Measurements on Cu3 S3 Y1 (trigonal, P-3) find a band gap of 1.78 eV (conductivity). At the HSE06 level, Cu3 S3 Y1 (#148) shows a calculated lowest direct bandgap of 2.52 eV and a calculated band gap with SOC of 2.20 eV.
According to r2SCAN+rVV10, As1 Ga1 S3 Se1 (#1) has a calculated lowest direct bandgap of 1.96 eV.
According to HSE06, Ag1 Ga1 P2 S6 (#61) has a calculated lowest direct bandgap of 3.33 eV and a calculated band gap with SOC of 3.32 eV.
At the HSE06 level, Cl2 F1 Ge1 Rb1 (#11) shows a calculated lowest direct bandgap of 5.29 eV and a calculated band gap with SOC of 5.28 eV.
At the r2SCAN+rVV10 level, Pr(HPO3)(H2PO2)·2H2O (#19) (remark: 4f levels left out) shows a calculated lowest direct bandgap of 6.16 eV.
According to HSE06, stannous fluoride (#9) has a calculated lowest direct bandgap of 4.15 eV, a calculated band gap with SOC of 3.99 eV and a calculated direct band gap with SOC of 4.13 eV.
Measurements on Cd2Ta2O7 (Fd-3m) find a band gap of 3.35 eV. At the HSE06 level, pyrochlore cadmium pyrotantalate shows a calculated lowest direct bandgap of 4.09 eV, a calculated band gap with SOC of 3.62 eV and a calculated direct band gap with SOC of 4.05 eV.
At the HSE06 level, C4H6AgN3 (Pna21) shows a calculated lowest direct bandgap of 4.92 eV and a calculated band gap with SOC of 4.91 eV.
According to HSE06, BaCdZn2F8 (P-1) has a calculated lowest direct bandgap of 6.35 eV and a calculated band gap with SOC of 6.09 eV.
According to HSE06, Rb3Mg2PaSe6 (C2/m) has a calculated lowest direct bandgap of 2.88 eV, a calculated band gap with SOC of 2.68 eV and a calculated direct band gap with SOC of 2.70 eV.
According to HSE06, LiH2At (Cmcm) has a calculated lowest direct bandgap of 5.33 eV, a calculated band gap with SOC of 4.33 eV and a calculated direct band gap with SOC of 4.59 eV.
According to HSE06, Ba2 O8 Pu3 (#12) has a calculated lowest direct bandgap of 2.62 eV.